PET-OMat-S (machine-learned potential) run on Al2PAs [R3m], (11-20) surface, 6.0 Å film finished: surface energy = 0.8 J/m2